Calculations on rh-In₂O₃(0001) (9.7 Å film) with MS2 yield a valence band maximum below the vacuum level of 6.60 eV. In experiments on In2O3 (Ia-3), the ionisation energy is 8.15 eV.

Calculations on In1 O4 Sc1 Zn1(11-20) (#160) (6.9 Å film) with GGA-PBE yield a valence band maximum below the vacuum level of 5.48 eV.

Calculations on pyrite-type PdSe₂(001) (6.3 Å film) with r2SCAN meta-GGA yield a valence band maximum below the vacuum level of 5.29 eV.

Calculations on a (100) film of Ca1 O6 Sr1 Ti2 (about 8 Å thick, with S for the outermost O) with r2SCAN+D3(BJ)-ATM yield a valence band maximum below the vacuum level of 7.33 eV.

Calculations on zinc blende Si₀.₅Ge₀.₅(110) (9.8 Å film, hydrogen-capped) with optB88-vdW yield a valence band maximum below the vacuum level of 4.65 eV.

With HSE06 hybrid DFT, we obtain for a sheet of ordered W₀.₅Mo₀.₅S₂ (#12) (1 layer) a valence band maximum below the vacuum level of 6.23 eV.

Calculations on δ-H₄NBr(110) (5.6 Å film) with r2SCAN meta-GGA yield a valence band maximum below the vacuum level of 5.97 eV.

Calculations on rutile-type SiO₂(110) (12.0 Å film) with PBE+D3 yield a valence band maximum below the vacuum level of 7.99 eV. When SiO2 (amorphous) is measured, the ionisation energy is 9.4 eV.

With HSE06 hybrid DFT, we obtain for the (001) surface of Ag2Se (P212121) (15.4 Å film) a valence band maximum below the vacuum level of 5.60 eV.

With r2SCAN meta-GGA, we obtain for neutral antisite Se on the Pt sublattice (Se(Pt)) in a sheet of Pt1 S1 Se2 Sn1 Te1 (36-atom cell) (remark: doubtful) a valence band maximum below the vacuum level of 5.71 eV.

Calculations on a sheet of Bi1 O2 S4 Sb3 with PBEsol+D3(BJ) (remark: doubtful) yield a valence band maximum below the vacuum level of 5.48 eV.

Calculations on α-AgAlO₂(11-20) (8.6 Å film) with HSE06@PBE yield a valence band maximum below the vacuum level of 6.17 eV.